Simulation summary

1. hydroxylated α-Al2O3(1-102), with 4.1 terminal OH and 4.1 bridging OH per nm², after replacing 8.2 OH per nm² by Br, 1.22 nm² surface cell: r²SCAN+rVV10 (remark: a rebuilt layer, which a real surface needn't reach; the starting surface has a lower form) energy of the highest occupied electronic state in the slab's upper half, with the vacuum level at zero -7.39 eV, local LUMO energy in the slab's upper half (vacuum level as zero) -2.75 eV
2. initially adsorbate-free hexagonal La2O3(0001) bearing 11.6 adsorbed HBr per nm², 1.20 nm² surface cell: r²SCAN+rVV10 (remark: a rebuilt layer, which a real surface needn't reach) energy of the highest occupied electronic state in the slab's upper half, with the vacuum level at zero -7.07 eV, local LUMO energy in the slab's upper half (vacuum level as zero) -3.48 eV
3. initially unpassivated AlN(10-10) with fluorine adsorbed to an areal density of 6.5 atoms/nm², 0.93 nm² surface cell: r²SCAN+rVV10 (remark: a rebuilt layer, which a real surface needn't reach) energy of the highest occupied electronic state in the slab's upper half, with the vacuum level at zero -7.26 eV, local LUMO energy in the slab's upper half (vacuum level as zero) -4.61 eV
4. 4H-SiC(000-1), with one H on each top C atom, after adsorbing 6.1 H per nm², 0.98 nm² cell: HSE06//r²SCAN+rVV10 (remark: a rebuilt layer, which a real surface needn't reach; on the hexagonally stacked one of this polytype's two terraces; r2SCAN+rVV10 missed its lab check on level shifts) energy of the highest occupied electronic state in the slab's upper half, with the vacuum level at zero -4.89 eV, local LUMO energy in the slab's upper half (vacuum level as zero) -1.39 eV
5. GeO2(110) (rutile, fluorinated, initial terminal F: 5.6 nm⁻², initial bridging F: 5.6 nm⁻², HF adsorbed: 3.7 nm⁻²), 1.07 nm² surface cell: r²SCAN+rVV10 (remark: a rebuilt layer, which a real surface needn't reach; sensitive to the slab's thickness) energy of the highest occupied electronic state in the slab's upper half, with the vacuum level at zero -9.40 eV, local LUMO energy in the slab's upper half (vacuum level as zero) -6.56 eV